[binary-encounter-Bethe (BEB) theory on Hartree-Fock orbitals with an ωB97M-V threshold] gaseous MoO2H2, name: dihydridodioxomolybdenum (remark: not checked against measurements; Hartree-Fock's electronic state may differ from DFT's): total electron impact ionisation cross-section at 12 eV = 0.00340 Å², total electron impact ionisation cross-section at 15 eV = 0.360 Å², total electron impact ionisation cross-section at 20 eV = 1.84 Å², total electron impact ionisation cross-section at 30 eV = 4.19 Å², total electron impact ionisation cross-section at 50 eV = 6.27 Å², total electron impact ionisation cross-section at 70 eV = 6.95 Å²
[r²SCAN-D4/SMD//B3LYP-D4 with 12 explicit outer waters] aqueous half-reaction [Fe(C2H9N2)(OH)(H2O)4]³⁺ + e⁻ ⇌ [Fe(C2H8N2)(H2O)4]²⁺ + H2O, ligand, in any protonation state: ethylenediamine (remark: the method's mean absolute error on like measurements is 0.30 V): standard reduction potential E° versus the standard hydrogen electrode = 0.26 V